[LAK on r²SCAN geometries] non-crystalline Ga-Zn oxide of metal composition Ga:Zn = 1:2, O atom (bonded to 3 Ga at 1.84 to 2.08 Å), pristine, quenched model 5 (remark: such values missed their lab check; a learned potential made the glass): NQCC C_Q for ¹⁷O = 4.41 MHz
[DD-r²SCAN] rhombohedral AlLaO3 in R-3c, N_O–V_O center, charge-state-specific ground-state geometry (remark: rough, as the host's stress is far from linear; not checked against measurements): lowest eigenvalue of the elastic dipole tensor in charge state -1, with the Fermi level at the VBM (positive for lattice expansion) = -3.5 eV, middle principal elastic dipole moment at charge -1, Fermi level at VBM (sign convention: positive expands the crystal) = 4.3 eV, largest principal elastic dipole component, q = -1, Fermi level referenced to and set at the VBM (positive sign for lattice dilation) = 5.5 eV
[HISS] interstitial oxygen close to the interface of amorphous Al2O3 with the (001) face of In2O3 in the bixbyite structure, 0.0 Å into the amorphous Al2O3 from interface 2, bonded to 1 Al + 1 In + 1 O at charge +2, bonded to 4 In at charge -2, Fermi level at the VBM of bixbyite In2O3, against O2 molecules (remark: one site in one model; the defect moves or rebonds away from this site; its depth differs with its charge; not checked against measurements): formation energy (q = -1) = 4.87 eV, formation energy (q = -2) = 7.43 eV
[TASK on r²SCAN geometries] cubic SrTiO3 (Pm-3m) with Y on 6.25% of the Sr sites (1.0×10²¹ cm⁻³), periodic array of neutral dopants, at the undoped r2SCAN lattice, no spin-orbit coupling (remark: not checked against measurements; forms that distort the whole host were lower): dopant-induced VB edge shift (host-core reference) = -0.047 eV, fraction of spectral weight preserved at the valence band edge = 99 %, Y-projected weight of the valence-band edge = 0.1 %, energy shift of the bottom of the conduction band on doping, with the cores of the host atoms lined up = 0.071 eV, unfolded weight at the conduction band edge E_c = 100 %, CBM weight on Y = 0.4 %
[r²SCAN molecular dynamics] clean Ge(100) surface with the p(2×2) buckled-dimer reconstruction, one impact of a neutral 25 eV Ar atom, incident perpendicular to a 0 K slab, targeted 0.1 Å from the uppermost Ge atom, undeflected path passing 0.10 Å from a top Ge atom and 1.87 Å from one 1.6 Å below the top, depths positive below and negative above the uppermost host atom (remark: one trajectory, not a mean): kinetic energy (KE) of the bombarding particle after 54.9 fs = 1.88 eV, kinetic energy (KE) of the bombarding particle after 74.8 fs = 1.91 eV
[r²SCAN] Mo diffusion along the coincidence interface of Ru(0001) with β-Si3N4(0001), near-coincidence 25:3 cell, rotated through 30°, Si3N4 layer under 2.6% and 2.6% in-plane strain (remark: this method missed its lab check; an idealized interface): diffusion activation energy along [2-1-10], including any defect formation = 3.71 eV, diffusion activation energy along [01-10], including any defect formation = 3.71 eV, activation energy in the easiest direction minus the bulk value = -1.55 eV, effective boundary activation energy with segregation, Q_gb + E_seg, minus the bulk activation energy (lowest-Q direction) = -2.09 eV
[HSE06 on r²SCAN+rVV10 geometries] polar o-HfO2 with 12.5% of the cations replaced by Y, placed by filling adjacent cation planes normal to its b axis in turn, and 3.12% of the O sites vacant for compensation, fully relaxed Hf28Y4O62 supercell (remark: not checked against measurements): calculated band-gap energy (counting any defect levels) = 5.39 eV
[GGA-PBEsol] individual Mg atom on an uncovered GaAs(110) substrate (remark: the same calculation in r2SCAN+rVV10 missed its lab check on barriers): E_a for hopping along the fast-diffusion direction = 0.670 eV, hopping diffusion barrier along the second easiest direction = 1.119 eV
[r²SCAN with half a core hole] non-crystalline Ga-Zn oxide of metal composition Ga:Zn = 5:1, O atom (neighbours Ga at 1.91 Å (which has 5 O), Zn at 1.92 Å (5 O), Ga at 2.07 Å (5 O), Zn at 2.13 Å (5 O); 3.68 Å from the defect) at an O vacancy (charge 0; the missing O was bonded to 3 Ga; nearest metals Ga at 1.6 Å, Ga at 1.7 Å, Ga at 2.1 Å, Zn at 2.8 Å and Ga at 3.0 Å) (remark: such values missed their lab check; a learned potential made the glass): O K-edge absorption onset shift relative to the same atom without the defect = -0.28 eV, O K-edge absorption centroid shift relative to the same atom without the defect = 0.38 eV
[GGA-PBEsol] ZrAl3 in I4/mmm, N_i–V_Al center, vacancy on the 4d Al site, in a hole beside the vacant site, D023 structure (remark: not checked against measurements): formation energy above that of the most favorable N site, at the Al-rich extreme where the formation energy of a native defect falls to zero = 2.11 eV, formation energy above that of the most favorable N site, at the Zr-rich extreme where the formation energy of a native defect falls to zero = 0.66 eV, relative formation energy of N (most stable site = 0) at chemical potentials midway between the two limits = 1.10 eV
[DD-PBE0 on HSE06 geometries] wurtzite ZnO in P63mc, Ag on Zn's site next to In on Zn's site, charge +1, spin 1/2, about C1 symmetry, nucleus: Zn with 4 O at 1.96 to 1.99 Å, 3.06 Å from the atom with the most spin (remark: the isotropic part lacks core polarization): ⁶⁷Zn Fermi contact parameter a = -5.71 MHz, axial component (A∥ − A_iso)/2 of the ⁶⁷Zn hyperfine tensor = 0.78 MHz
[LAK on r²SCAN geometries] non-crystalline In-Ga oxide of metal composition In:Ga = 1:1, O atom (bonded to 2 In and 1 Ga at 1.87 to 2.12 Å), pristine, quenched model 8 (remark: such values missed their lab check; a learned potential made the glass): NQCC C_Q for ¹⁷O = 5.93 MHz
[LDA + Kubo-Greenwood on PBEsol geometries] NiSi in Pnma, random substitution of silicon by zinc, 12.0 defects per 100 lattice sites, i.e. 24% of the Si sublattice, static lattice, directionally averaged (remark: a cell changed shape, which a film might not allow): residual resistivity ρ_0 = 41.2 micro-ohm cm, ρ_res/c (c = defect concentration) = 3.4 μΩ cm per % of sites
[r²SCAN] Au in Fm-3m, (110) cleavage, for a stepped cleave in a cell measuring 2.92 by 8.25 Å (remark: not checked against measurements): relaxed work of separation W_sep for the lowest-energy structure found with r2SCAN (both surfaces combined) = 2.01 J m-2
[r²SCAN+rVV10] La/H co-substituted polar orthorhombic Hf0.5Zr0.5O2, La at 3.12% of the cation sublattice and H at 1.56% of the anion sublattice, cell and ions relaxed to zero stress, single Zr16Hf15LaO63H SQS cell: effective coordination number of La = 7.0, mean bond length of lanthanum atoms = 2.361 Å, effective coordination number of Hf = 6.8, mean bond length of hafnium atoms = 2.133 Å, effective coordination number of Zr = 6.7, mean bond length of zirconium atoms = 2.144 Å
[r²SCAN on HSE06 geometries] hexagonal La2O3 in P-3m1, Cr on La's site, charge -1, spin 2, about C1 symmetry, nucleus: Cr with 4 O at 2.00 to 2.11 Å, part of the defect and with the most spin (remark: transition-metal guests' couplings missed their lab check; the orbital term is left out, and may be large; in a test radical the isotropic part was over 25% off the all-electron value): isotropic ⁵³Cr hyperfine coupling constant = -6.15 MHz, axial part (A∥ − A_iso)/2 of the ⁵³Cr hyperfine tensor = -3.68 MHz
[r²SCAN] HfZrO4 in P21, Pd on Zr's site, an ordered alloy: distance between Pd and its nearest neighbor O in the +3 charge state = 1.94 Å, displacement of Pd from the lattice site in charge state +3 = 0.35 Å, distance between Pd and its nearest neighbor O in the +2 charge state = 1.95 Å, displacement of Pd from the lattice site in charge state +2 = 0.33 Å, distance between Pd and its nearest neighbor O in the -3 charge state = 2.10 Å, displacement of Pd from the lattice site in charge state -3 = 0.48 Å
[HSE06-D3(BJ)//r²SCAN+rVV10 with a CCSD(T) cluster correction] diamond(100)-(2×1) with 1 H per dimer carbon (2 per dimer), etch step (*C)2(*CH)CH + H2O(g) → (*C)(*CH)CH(OH) + *CH (H2O breaking the C-C back bond), computational cell spanning 1.01 nm² in the surface plane (remark: r2SCAN+rVV10 missed its lab check on barriers): activation barrier relative to the adsorbed reactants = 5.56 eV, transition-state energy relative to the separated reactants = 5.46 eV, reverse activation barrier = 1.85 eV, overall reaction barrier, taken as the greatest climb from any state to one after it = 5.56 eV
[r²SCAN] amorphous In-Ga oxide (In:Ga = 1:5), O atom (bonded to 1 In and 2 Ga; 3.45 Å from the defect) at an O vacancy holding one H (charge -1; as H on metal; the missing O was bonded to 1 In and 2 Ga; nearest metals Ga at 1.3 Å, Ga at 2.0 Å, In at 2.2 Å, Ga at 3.5 Å and Ga at 3.6 Å) (remark: such values missed their lab check; a learned potential made the glass; metals trap two of the electrons, and in HSE06 such forms are almost never as stable as charge +1): NQCC C_Q for ¹⁷O = 4.49 MHz, quadrupolar asymmetry = 0.84
[GGA-PBEsol] tetragonal (P42/nmc) ZrO2 with Sn on 6.25% of the cation sites, clamped to the polar phase's (111) plane at -2% biaxial strain, in its own lowest orientation, one quasi-random Zr30Sn2O64 cell (remark: not checked against measurements; the tetragonal cell is distorted, and is tetragonal only on average): pseudocubic short-axis length = 5.139 Å, intermediate pseudo-cubic cell parameter = 5.146 Å, longest cell edge in the pseudocubic setting = 5.248 Å
[r²SCAN] interface-adjacent O vacancy for o-HfO2(100) on a-Al2O3, 1.0 Å into the amorphous Al2O3 from interface 2, at a site bonded to 2 Al + 1 Hf, Fermi level at the VBM of orthorhombic HfO2, against O2 molecules (remark: one site in one model; a lower structure may be missing; not checked against measurements): formation energy (q = +2) = 1.04 eV
[rev-vdW-DF2] transition state for diffusion of F into the Ru/Si-terminated CsCl-type RuSi(110) surface, 9.6 at./nm² of adsorbed F (7 per simulation cell), path linking the weakest-bound atom's most stable surface and subsurface (to 2.15 Å depth) sites, others as surface spectators (remark: the saddle leads to a state with a displaced host atom): F height above the topmost atoms of the clean surface = -1.55 Å, r(F–nearest Si) = 1.67 Å, nearest-neighbor F–F distance between this atom and the rest of the layer = 3.17 Å, Bader charge on F = -0.90 e
[harmonic transition-state theory on rev-vdW-DF2] decomposition of HCl* to Cl* and H* on the (100) surface of RuAl, Al-terminated and precovered with 5.6 Cl per nm², 1.07 nm² of surface per periodic cell (remark: this method missed its lab check on clean surfaces' barriers; the search may have missed a lower arrangement of the layer): log10 of the reverse rate coefficient in s⁻¹ per surface site at 300 °C, for unit coverages of the reacting species = 0.9
[r²SCAN] Bi2O2Se in I4/mmm, (001) cleavage, anti-ThCr2Si2-type structure, cut between atomic planes 1.81 Å apart, with Se outermost on one side and Bi on the other (remark: may depend on the slab's thickness; on a k-mesh that may miss the band edges): calculated band gap at large rigid separation = 0.00 eV